Simulation summary

Q: What does PET-OMat-S (machine-learned potential) give for rhombohedral ordered Ga0.5Al0.5P (No. 160) (on the lattice of InAlP2)?
A: The lowest Γ-point phonon frequency excluding acoustic modes (imaginary reported as negative) is 101.6 cm^-1.

Task: estimate the PET-OMat-S (machine-learned potential) result for fluorite-type CoSi2 (+2% biaxial strain in the (001) plane, other dimensions held).
Answer: lowest Γ-point phonon frequency excluding acoustic modes (imaginary reported as negative) 285.0 cm^-1

Task: estimate the MACE-MPA-0 (machine-learned potential) result for AuAg2In (Fm-3m).
Answer: lowest Γ-point phonon frequency excluding acoustic modes (imaginary reported as negative) 80.51 cm^-1

Q: What does SevenNet-l3i5 (machine-learned potential) give for trigonal ordered Hg0.5Zn0.5Se (No. 156) (+1% uniaxial strain along [0001])?
A: The lowest Γ-point phonon frequency excluding acoustic modes (imaginary reported as negative) is 34.41 cm^-1.

Q: What does DFT (PBEsol) give for Cs2NaBr3 (P-3m1) (on the lattice of Cs2NaCl3)?
A: The lowest Γ-point phonon frequency excluding acoustic modes (imaginary reported as negative) is 52.77 cm^-1.

Q: What does DFT (PBEsol) give for NiB (P63/mmc) (+2% biaxial strain in the (0001) plane)?
A: The lowest Γ-point phonon frequency excluding acoustic modes (imaginary reported as negative) is 197.8 cm^-1.

Q: What does DFT (PBEsol) give for TiAu2 (I4/mmm) (+1.6% biaxial strain in the (001) plane, other dimensions held)?
A: The lowest Γ-point phonon frequency excluding acoustic modes (imaginary reported as negative) is 110.8 cm^-1.

Q: What does DFT (PBEsol) give for pyrite-type RuS2 (Pa-3)?
A: The lowest Γ-point phonon frequency excluding acoustic modes (imaginary reported as negative) is 179.0 cm^-1.

Task: estimate the MEAM (force field) result for rhombohedral MnFe3 (No. 166).
Answer: lowest Γ-point phonon frequency excluding acoustic modes (imaginary reported as negative) 90.65 cm^-1

Task: estimate the PET-OMAD-S (machine-learned potential) result for trigonal InAlPAs (No. 156) (-1.6% biaxial strain in the (0001) plane).
Answer: lowest Γ-point phonon frequency excluding acoustic modes (imaginary reported as negative) 60.87 cm^-1

Task: estimate the PBE+D3(BJ) result for rhombohedral ordered GaTe0.5Se0.5 (No. 160) (+2.25% uniaxial strain along [1-100], other dimensions held).
Answer: lowest Γ-point phonon frequency excluding acoustic modes (imaginary reported as negative) 48.90 cm^-1

Task: estimate the PET-OMat-S (machine-learned potential) result for orthorhombic NbWO5 (No. 47).
Answer: lowest Γ-point phonon frequency excluding acoustic modes (imaginary reported as negative) -111.8 cm^-1

Q: What does PET-OMat-S (machine-learned potential) give for rhombohedral Li2GeWS6 (No. 146)?
A: The lowest Γ-point phonon frequency excluding acoustic modes (imaginary reported as negative) is -46.66 cm^-1.

Q: What does PBE+D3(BJ) give for hcp Ag (No. 194)?
A: The lowest Γ-point phonon frequency excluding acoustic modes (imaginary reported as negative) is 74.69 cm^-1.

Q: What does PET-MAD-S 1.6 (machine-learned potential) give for TaNb5Bi6 (Cm)?
A: The lowest Γ-point phonon frequency excluding acoustic modes (imaginary reported as negative) is 56.16 cm^-1.

Q: What does GFN1-xTB (tight binding) give for In2AlP3 (P3m1)?
A: The lowest Γ-point phonon frequency excluding acoustic modes (imaginary reported as negative) is 41.62 cm^-1.

Q: What does DFT (r2SCAN) give for ThOs2B2 (Fddd) (+1.5% biaxial strain in the (010) plane)?
A: The lowest Γ-point phonon frequency excluding acoustic modes (imaginary reported as negative) is 63.47 cm^-1.

Task: estimate the PET-OMat-S (machine-learned potential) result for monoclinic ordered TiSi0.75Ge0.25 (No. 10).
Answer: lowest Γ-point phonon frequency excluding acoustic modes (imaginary reported as negative) 80.51 cm^-1

Task: estimate the DFT (PBE) result for rhombohedral ordered Ge0.75Si0.25 (No. 160).
Answer: lowest Γ-point phonon frequency excluding acoustic modes (imaginary reported as negative) 68.72 cm^-1

Q: What does DFT (LDA) give for orthorhombic YSc2In2N5 (No. 44) (+1% biaxial strain in the (001) plane)?
A: The lowest Γ-point phonon frequency excluding acoustic modes (imaginary reported as negative) is 98.46 cm^-1.

Task: estimate the MACE-MPA-0 (machine-learned potential) result for orthorhombic NbMo (No. 65).
Answer: lowest Γ-point phonon frequency excluding acoustic modes (imaginary reported as negative) 175.4 cm^-1

Q: What does DFT (PBEsol) give for half-Heusler MgCuBi (F-43m)?
A: The lowest Γ-point phonon frequency excluding acoustic modes (imaginary reported as negative) is 144.1 cm^-1.

Q: What does Stillinger-Weber (force field) give for tetragonal ordered Zn0.5Hg0.5S (No. 115)?
A: The lowest Γ-point phonon frequency excluding acoustic modes (imaginary reported as negative) is 93.65 cm^-1.

Task: estimate the DFT (PBE) result for monoclinic Al6P2As3Sb (No. 8) (-0.8% uniaxial strain along [001]).
Answer: lowest Γ-point phonon frequency excluding acoustic modes (imaginary reported as negative) 72.34 cm^-1